{"formula": "(100)-oriented Mo1 Ni2 Pt1 surface", "sg": "I4/mmm, No. 139", "case": "7.5 Å film", "xc": "mBEEF", "remark": "doubtful: it includes the strain energy of another functional's geometry", "E_surf [J/m^2]": 2.50}
{"formula": "(11-20)-oriented Co4 Fe1 Ni2 surface", "sg": "R3m, No. 160", "case": "3.7 Å film", "xc": "r2SCAN meta-GGA", "E_surf [J/m^2]": 2.48}
{"formula": "VHf2NbC4", "sg": "C2/m", "case": "(010) surface, 4.7 Å film", "xc": "MACE-MPA-0 (machine-learned potential)", "E_surf [J/m^2]": 2.86}
{"formula": "(100)-oriented orthorhombic perovskite NaFeF3 surface", "case": "11.3 Å film", "xc": "r2SCAN meta-GGA", "E_surf [J/m^2]": 0.56}
{"formula": "BaSiO3", "sg": "P212121", "case": "(001) surface, 12.4 Å film", "xc": "rigid-ion Morse (force field)", "E_surf [J/m^2]": 0.53}
{"formula": "(010)-oriented Cl3 Cs1 K2 surface", "sg": "Immm, No. 71", "case": "6.6 Å film", "xc": "HSE12", "remark": "doubtful: it includes the strain energy of another functional's geometry", "E_surf [J/m^2]": 0.09}
{"formula": "(100)-oriented Ga1 Ru1 V1 surface", "sg": "I4mm, No. 107", "case": "10.5 Å film", "xc": "HSE06 hybrid DFT", "remark": "doubtful: it includes the strain energy of another functional's geometry", "E_surf [J/m^2]": 2.31}
{"formula": "(001)-oriented Co1 Ge2 Y1 surface", "sg": "Cmcm, No. 63", "case": "4.1 Å film", "xc": "HSE06 hybrid DFT", "remark": "doubtful: it includes the strain energy of another functional's geometry", "E_surf [J/m^2]": 1.33}
{"formula": "Ca2Pd3", "sg": "P4/mbm", "case": "(100) surface, 14.0 Å film", "xc": "r2SCAN meta-GGA", "E_surf [J/m^2]": 0.92}
{"formula": "Y5PdIn4", "sg": "P4/mmm", "case": "(101) surface, 10.3 Å film", "xc": "r2SCAN meta-GGA", "E_surf [J/m^2]": 1.19}
{"formula": "(100)-oriented ordered Cd0.6Zn0.4S0.6Se0.4 surface", "sg": "Imm2, No. 44", "case": "4.0 Å film", "xc": "r2SCAN meta-GGA", "E_surf [J/m^2]": 0.35}
{"formula": "(110)-oriented Ru1 Sn1 surface", "sg": "Pm-3m, No. 221", "case": "4.5 Å film", "xc": "DFT (PBEsol)", "E_surf [J/m^2]": 1.44}